transition-state theory on rev-vdW-DF2//r2SCAN+rVV10 predicts that the reaction [C8H10N]* + Ru(EtCp)2 → EtCp* + [C8H10N]Ru(EtCp)* (Ru(EtCp)2 = bis(ethylcyclopentadienyl)ruthenium) at a full inhibitor layer of N,N-dimethylaniline (bound by PhNMe2 → C8H10N* + ½ H2; 2.2 per nm²) on bare (100) face of TiN (supercell area 1.78 nm², p_gas = 10 Pa) (remark: not checked against measurements; from a constrained structure, not a true saddle; its electronic state is in doubt; the final products' energy is unknown; with estimated vibrations) has a log10 of net reaction events per site per second at 150 °C, disregarding competing reactions of -75.5, a log10 of net reaction events per site per second at 250 °C, disregarding competing reactions of -61.3 and a log10 of net reaction events per site per second at 350 °C, disregarding competing reactions of -51.6.
transition-state theory on optB88-vdW//r2SCAN+rVV10 predicts that the reaction HfCp(NMe2)3 → C11H22HfN3* + H* (by C-H scission; HfCp(NMe2)3 = (cyclopentadienyl)tris(dimethylamido)hafnium) at a full inhibitor layer of butylphosphonic acid (bound by BuPO3H2 → PC4H10O3* + ½ H2; 5.4 per nm²), less one molecule per cell, on clean (110) surface of tungsten (supercell area 1.48 nm², p_gas = 10 Pa) (remark: not checked against measurements; from a constrained structure, not a true saddle; the final products' energy is unknown; the reference layer relaxed to a lower form; with estimated vibrations) has a log10 of net reaction events per site per second at 150 °C, disregarding competing reactions of -70.1, a log10 of net reaction events per site per second at 250 °C, disregarding competing reactions of -58.1 and a log10 of net reaction events per site per second at 350 °C, disregarding competing reactions of -49.9.